Simulation summary

Compound & Method & Remark & Result \\
\hline
Ibam SiS2(010) on I41/amd ScVO4(101) & r2SCAN+rVV10 & - & interface separation energy 0.29 J/m²; shortest distance across the interface 2.87 angstrom; interface dipole (ID) -0.25 eV \\
Pnma SrZnO2(001) on I41/a BaMoO4(101) & r2SCAN+rVV10 & - & interface separation energy 0.83 J/m²; shortest distance across the interface 2.55 angstrom; interface dipole (ID) 1.91 eV \\
Fddd Sc2Te3 (001) with a P-4m2 InGaP2 (100) [zincblende (110)] overlayer & r2SCAN+rVV10 & - & interface separation energy 1.05 J/m²; shortest distance across the interface 2.67 angstrom; interface dipole (ID) 0.29 eV \\
Ta (110) coating on HfO2 (111) (baddeleyite type) & r2SCAN+rVV10 & this method failed a lab check: a work of adhesion's change between two substrates & work of interfacial separation per unit area 2.28 J/m²; W_adh (upper limit 2 × metal surface energy) 2.28 J/m²; Young's contact angle 102 deg \\
Fm-3m LuN (100) with a Fm-3m YSe (100) overlayer & r2SCAN+rVV10 & this method failed a lab check: work of separation & interface separation energy 0.90 J/m² \\
Cmcm Fe3Al2Si4 (010) with an I4/mcm Ni2B (110) overlayer & r2SCAN+rVV10 & - & interface separation energy 4.30 J/m²; shortest distance across the interface 2.18 angstrom; contact potential difference 0.88 eV \\
Pm-3m RuAl (111) with a Pnma Ni2Si (101) overlayer & r2SCAN+rVV10 & - & interface separation energy 4.92 J/m²; shortest distance across the interface 2.33 angstrom; contact potential difference 0.37 eV \\
Pm-3n Mo3Si(110) on C2/c Cu6Sn5(100) & r2SCAN+rVV10 & - & interface separation energy 3.76 J/m²; shortest distance across the interface 2.55 angstrom; contact potential difference -0.52 eV \\
F-43m Li2AgSb (110) with an I4_1/amd ScVO4 (101) overlayer & r2SCAN+rVV10 & - & interface separation energy 1.09 J/m²; shortest distance across the interface 1.83 angstrom; interface dipole (ID) -0.47 eV \\
Cmcm MgTi2O5 (110) with a Fm-3m RbI (100) overlayer & r2SCAN+rVV10 & - & interface separation energy 0.47 J/m²; shortest distance across the interface 2.84 angstrom; interface dipole (ID) -0.49 eV \\
Fm-3m PrN (100) with a P2_1/c NdSe2 (100) overlayer & r2SCAN+rVV10 & - & interface separation energy 0.58 J/m²; shortest distance across the interface 3.14 angstrom; interface dipole (ID) 1.61 eV \\
Pnma AlO2H (100) with an I-42d CuInSe2 (101) overlayer & r2SCAN+rVV10 & - & interface separation energy 0.23 J/m²; shortest distance across the interface 2.39 angstrom; interface dipole (ID) 0.61 eV \\
R-3c Al2O3(01-12) on I4/mmm Ba2ZnN2(110) & r2SCAN+rVV10 & - & interface separation energy 1.20 J/m²; shortest distance across the interface 1.91 angstrom; interface dipole (ID) 1.93 eV \\
P6/mmm ZrB2 (10-11) with a Fd-3m TiW (110) [bcc (110)] overlayer & r2SCAN+rVV10 & - & interface separation energy 4.55 J/m²; shortest distance across the interface 2.28 angstrom; contact potential difference 0.52 eV \\
Fm-3m CeO2 (110) with a R3m BaTiO3 (11-20) overlayer & r2SCAN+rVV10 & - & interface separation energy 1.51 J/m²; shortest distance across the interface 2.27 angstrom; interface dipole (ID) 1.13 eV \\
R-3 MgPSe3(0001) on C2/c ZnSiO3(100) & r2SCAN+rVV10 & - & interface separation energy 0.48 J/m²; shortest distance across the interface 2.53 angstrom; interface dipole (ID) -0.84 eV \\
P2_1/m Ta2Se3 (10-1) with a Fm-3m Cu (110) overlayer & r2SCAN+rVV10 & - & interface separation energy 1.21 J/m²; shortest distance across the interface 2.40 angstrom; contact potential difference -0.13 eV \\
P-3m1 ZrS2 (0001) with a P4_2/mnm IrO2 (110) overlayer & r2SCAN+rVV10 & this method failed a lab check: work of separation & interface separation energy 0.71 J/m² \\
I4_1/a AgTcO4 (001) with a Pnma Ba3GeO (010) overlayer & r2SCAN+rVV10 & - & interface separation energy 3.35 J/m²; shortest distance across the interface 1.85 angstrom; interface dipole (ID) -3.03 eV \\
Sc (0001) coating on CrB-type VB (101) & r2SCAN+rVV10 & - & work of interfacial separation per unit area 3.86 J/m²; W_adh (upper limit 2 × metal surface energy) 3.00 J/m²; Young's contact angle 0 deg; metal–substrate distance 1.81 angstrom \\
P4_2/mnm FeGa3 (001) with a Fm-3m NaBr (100) overlayer & r2SCAN+rVV10 & - & interface separation energy 0.34 J/m²; shortest distance across the interface 2.77 angstrom; interface dipole (ID) -0.76 eV \\
2L-AlO(OH) & r2SCAN+rVV10 & - & separation work 0.936 J/m²; interlayer shear force constant per unit area 150.7 GPa/nm; interlayer gap between outermost atomic planes 0.522 angstrom \\
Pnnm In4Te3 (010) with a Fm-3m Li3Sb (110) overlayer & r2SCAN+rVV10 & - & interface separation energy 0.53 J/m²; shortest distance across the interface 2.79 angstrom; interface dipole (ID) 0.24 eV \\
P2_12_12_1 BaGeO3 (001) with a Pmmn Ag3Sn (021) overlayer & r2SCAN+rVV10 & this method failed a lab check: work of separation & interface separation energy 0.78 J/m² \\